When an O atom (bonded to 3 In; 3.10 Å from the defect) at an O vacancy (charge 0; the missing O was bonded to 3 In and 1 Zn; nearest metals In at 1.6 Å, In at 2.1 Å, In at 2.4 Å, Zn at 2.7 Å and In at 3.7 Å) in amorphous ternary oxide containing indium and zinc in a mole ratio of 2 to 1 is calculated with DFT-r2SCAN (remark: not checked against measurements; a learned potential made the glass; it may ionize in a larger cell; with the core hole its sign may differ), the initial-state O 1s core-level binding energy shift relative to the O average in the defect-free film is -0.10 eV and the ΔEB(O 1s, initial state) with respect to the same site in the defect-free cell is 0.03 eV.

When an O atom (bonded to 2 In and 1 Ga; 1.74 Å from the defect) at interstitial H (charge +1; as a hydroxyl; nearest metals Zn at 2.4 Å, Ga at 2.5 Å, Zn at 2.5 Å, In at 2.9 Å and In at 3.1 Å) in amorphous In-Ga-Zn oxide (In:Ga:Zn = 3:2:1) is calculated with DFT-r2SCAN (remark: not checked against measurements; a learned potential made the glass; without the cell's charged background, about 0.2 eV higher per unit of positive charge; with the core hole its sign may differ), the initial-state O 1s core-level binding energy shift relative to the O average in the defect-free film is -0.33 eV and the ΔEB(O 1s, initial state) with respect to the same site in the defect-free cell is 0.30 eV.

When an O atom (bonded to 3 In and 1 Zn; 3.87 Å from the defect) at interstitial H (charge -1; as a hydroxyl; nearest metals In at 2.5 Å, In at 2.6 Å, In at 2.6 Å, Ga at 2.7 Å and Zn at 3.0 Å) in amorphous indium gallium zinc oxide with an atomic ratio of In:Ga:Zn = 5:1:3 is calculated with DFT-r2SCAN (remark: not checked against measurements; a learned potential made the glass; it may ionize in a larger cell; metals trap two of the electrons, and in HSE06 such forms are almost never as stable as charge +1; without the cell's charged background, about 0.2 eV higher per unit of positive charge; with the core hole its sign may differ), the initial-state O 1s core-level binding energy shift relative to the O average in the defect-free film is -0.10 eV and the ΔEB(O 1s, initial state) with respect to the same site in the defect-free cell is 0.00 eV.

When an O atom (bonded to 2 Ga and 1 Zn; 3.81 Å from the defect) at interstitial H (charge -1; as a hydroxyl; nearest metals Ga at 2.4 Å, Zn at 2.5 Å, Zn at 2.7 Å, Ga at 3.2 Å and Ga at 3.2 Å) in amorphous Ga-Zn oxide (Ga:Zn = 2:1) is calculated with DFT-r2SCAN (remark: not checked against measurements; a learned potential made the glass; metals trap two of the electrons; without the cell's charged background, about 0.2 eV higher per unit of positive charge; with the core hole its sign may differ), the initial-state O 1s core-level binding energy shift relative to the O average in the defect-free film is -0.21 eV and the ΔEB(O 1s, initial state) with respect to the same site in the defect-free cell is -0.18 eV.

We ran DFT-r2SCAN on an O atom (bonded to 3 Ga; 3.80 Å from the defect) at an O vacancy (charge 0; the missing O was bonded to 1 In and 3 Ga; nearest metals Ga at 1.5 Å, Ga at 2.0 Å, Ga at 2.4 Å, In at 2.5 Å and Ga at 3.2 Å) in amorphous In-Ga-Zn oxide (In:Ga:Zn = 1:4:1) (remark: not checked against measurements; a learned potential made the glass; with the core hole its sign may differ) and found that its initial-state O 1s core-level binding energy shift relative to the O average in the defect-free film is -0.14 eV and its ΔEB(O 1s, initial state) with respect to the same site in the defect-free cell is -0.01 eV.

When an O atom (bonded to 1 In, 1 Ga and 1 Zn; 3.73 Å from the defect) at an O vacancy holding one H (charge -1; as H on metal; the missing O was bonded to 2 In, 1 Ga and 1 Zn; nearest metals In at 1.7 Å, Zn at 2.2 Å, Ga at 2.3 Å, In at 3.1 Å and Ga at 3.4 Å) in amorphous indium gallium zinc oxide with an atomic ratio of In:Ga:Zn = 2:3:1 is calculated with DFT-r2SCAN (remark: not checked against measurements; a learned potential made the glass; it may ionize in a larger cell; metals trap two of the electrons, and in HSE06 such forms are almost never as stable as charge +1; without the cell's charged background, about 0.2 eV higher per unit of positive charge; with the core hole its sign may differ), the initial-state O 1s core-level binding energy shift relative to the O average in the defect-free film is -0.15 eV and the ΔEB(O 1s, initial state) with respect to the same site in the defect-free cell is 0.26 eV.